Calculated properties

AuGe2La6 in #71 by r²SCAN → La 5d orbital occupancy per atom 2.2, occupied La 5d band center relative to the Fermi level -1.44 eV, La 4f orbital occupancy per atom 0.1, occupied La 4f band center relative to the Fermi level -1.22 eV, Au 5d orbital occupancy per atom 9.5, occupied Au 5d band center relative to the Fermi level -4.68 eV
Ni3Sb2Se2 in C2/m by r²SCAN → Ni 3d orbital occupancy per atom 8.8, occupied Ni 3d band center relative to the Fermi level -2.31 eV, Sb 5s orbital occupancy per atom 1.8, occupied Sb 5s band center relative to the Fermi level -9.73 eV, Sb 5p orbital occupancy per atom 3.3, occupied Sb 5p band center relative to the Fermi level -3.81 eV
Ca4In2O in #141 by r²SCAN → In 5s orbital occupancy per atom 1.5, occupied In 5s band center relative to the Fermi level -5.85 eV, In 5p orbital occupancy per atom 3.3, occupied In 5p band center relative to the Fermi level -1.89 eV, O 2p orbital occupancy per atom 5.4, occupied O 2p band center relative to the Fermi level -5.42 eV
Ga3TiZr4 in #25 by r²SCAN → Zr 4d orbital occupancy per atom 3.0, occupied Zr 4d band center relative to the Fermi level -1.27 eV, Ti 3d orbital occupancy per atom 2.8, occupied Ti 3d band center relative to the Fermi level -1.06 eV, Ga 4s orbital occupancy per atom 1.1, occupied Ga 4s band center relative to the Fermi level -6.54 eV
F4O2Zn2 in #12 by r2SCAN+rVV10 → Zn 3d orbital occupancy per atom 10, occupied Zn 3d band center relative to the valence band maximum -4.63 eV, O 2p orbital occupancy per atom 3.7, occupied O 2p band center relative to the valence band maximum -4.69 eV, F 2p orbital occupancy per atom 5.8, occupied F 2p band center relative to the valence band maximum -4.36 eV
AgPd2Zn5 in #139 by r²SCAN → Pd 4d orbital occupancy per atom 9.6, occupied Pd 4d band center relative to the Fermi level -3.31 eV, Ag 4d orbital occupancy per atom 9.9, occupied Ag 4d band center relative to the Fermi level -5.55 eV, Zn 3d orbital occupancy per atom 10, occupied Zn 3d band center relative to the Fermi level -7.71 eV
MnRh2IrO8 in Cmmm by r2SCAN+U → Mn 3d orbital occupancy per atom 4.8, occupied Mn 3d band center relative to the Fermi level -5.06 eV, Rh 4d orbital occupancy per atom 7.0, occupied Rh 4d band center relative to the Fermi level -3.42 eV, Ir 5d orbital occupancy per atom 6.5, occupied Ir 5d band center relative to the Fermi level -4.22 eV
Mg2CrO4 in C2/c by r2SCAN+U → Cr 3d orbital occupancy per atom 3.9, occupied Cr 3d band center relative to the valence band maximum -3.16 eV, O 2p orbital occupancy per atom 5.2, occupied O 2p band center relative to the valence band maximum -2.87 eV
Ir5Mg2Si2Sn in #127 by r²SCAN → Si 3p orbital occupancy per atom 2.9, occupied Si 3p band center relative to the Fermi level -5.29 eV
YbCmSe3 in #63 by r2SCAN+rVV10 → Yb 5d orbital occupancy per atom 1.9, Yb 4f orbital occupancy per atom 13.4, occupied Yb 4f band center relative to the Fermi level -1.36 eV, Cm 6d electron count per atom (filled states) 1.9, Cm 5f electron count per atom (filled states) 7.1, centre of gravity of the filled curium 5f states with respect to the Fermi energy -2.82 eV
As3MnRh6Si in #187 by r²SCAN → Mn 3d orbital occupancy per atom 5.4, occupied Mn 3d band center relative to the Fermi level -3.92 eV, Rh 4d orbital occupancy per atom 8.3, occupied Rh 4d band center relative to the Fermi level -2.99 eV, Si 3p orbital occupancy per atom 2.7, occupied Si 3p band center relative to the Fermi level -4.76 eV
Mo2NdO9Sb in #15 by r²SCAN → Sb 5p orbital occupancy per atom 1.5, occupied Sb 5p band center relative to the valence band maximum -3.11 eV, O 2p orbital occupancy per atom 4.8, occupied O 2p band center relative to the valence band maximum -2.55 eV